DFT results

1. TS1 structure for attack of HF on Si(OH)F₂-OSiH₃ (a molecular model of SiO₂) leading to Si–O cleavage in water, 3 further explicit waters, etchant at 1 mol/L, associative path; at this point: Si-F forms and 2 H transfers: ωB97M-V/SMD//B3LYP-D4 Si-O Wiberg bond order (bond to the leaving group) 0.76, IAO atomic charge at the Si centre 2.03 e, IAO partial charge of the leaving oxygen atom -1.01 e, Si-F Wiberg bond order (forming bond) 0.18
2. first intermediate in the cleavage of the Si–O bond of the SiO₂ cluster model SiF₃-OSiH₃ by H₂PO₄⁻ in water, 3 further explicit waters, etchant at 1 mol/L, associative path; at this point: adduct: ωB97M-V/SMD//B3LYP-D4 Si-O Wiberg bond order (bond to the leaving group) 0.71, IAO atomic charge at the Si centre 2.00 e, IAO partial charge of the leaving oxygen atom -1.02 e
3. intermediate in the aqueous cleavage of the Si-O bond of Si(OH)2F-OSiH3 (a cluster model of SiO2) by OH⁻ with N(CH3)4⁺, 3 further explicit waters, etchant at 1 mol/L, its parts already together, associative path; at this point: adduct: ωB97M-V/SMD//B3LYP-D4 Si-O Wiberg bond order (bond to the leaving group) 0.54, IAO atomic charge at the Si centre 1.90 e, IAO partial charge of the leaving oxygen atom -1.02 e
4. fifth intermediate in the aqueous cleavage of the Si-O bond of Si(OSi(OH)3)F2-OSi(OH)3 (a cluster model of SiO2) by F⁻, 3 further explicit waters, etchant at 1 mol/L, associative path; at this point: adduct: ωB97M-V/SMD//B3LYP-D4 Si-O Wiberg bond order (bond to the leaving group) 0.27, IAO atomic charge at the Si centre 1.95 e, IAO partial charge of the leaving oxygen atom -0.86 e
5. transition state in the aqueous cleavage of the Si-O bond of Si(CH3)3-OSi(OH)3 (a cluster model of a silylated oxide or low-k film) by water (helped by NH3), 3 further explicit waters, etchant at 1 mol/L, direct path with no adduct; at this point: Si-O forms, Si-O breaks and H transfer: ωB97M-V/SMD//B3LYP-D4 Si-O Wiberg bond order (bond to the leaving group) 0.41, IAO atomic charge at the Si centre 1.50 e, IAO partial charge of the leaving oxygen atom -1.01 e, Si-O Wiberg bond order (forming bond) 0.38
6. the second intermediate in the aqueous cleavage of the Si-O bond of SiF-O at a corner of the cube Si8O12, whose other corners bear H (a cluster model of SiO2) by water, 3 further explicit waters, in pure water, associative path; at this point: adduct: ωB97M-V/SMD//B3LYP-D4 Si-O Wiberg bond order (bond to the leaving group) 0.69, IAO atomic charge at the Si centre 1.89 e, IAO partial charge of the leaving oxygen atom -1.01 e
7. the first transition state in the aqueous cleavage of the Si-O bond of Si(OH)3-OSi(OH)3 (a cluster model of SiO2) by F⁻, 6 further explicit waters, etchant at 1 mol/L, associative path; at this point: Si-F forms: ωB97M-V/SMD//B3LYP-D4 Si-O Wiberg bond order (bond to the leaving group) 0.69, IAO atomic charge at the Si centre 1.92 e, IAO partial charge of the leaving oxygen atom -1.02 e, Si-F Wiberg bond order (forming bond) 0.24
8. first intermediate in the aqueous cleavage of the Si-O bond of Si(OH)3-OHf(OH)3 (a cluster model of a silicate of Hf) by OH⁻, 3 further explicit waters, etchant at 1 mol/L, associative path; at this point: adduct: ωB97M-V/SMD//B3LYP-D4 Si-O Wiberg bond order (bond to the leaving group) 0.60, IAO atomic charge at the Si centre 1.88 e, IAO partial charge of the leaving oxygen atom -0.84 e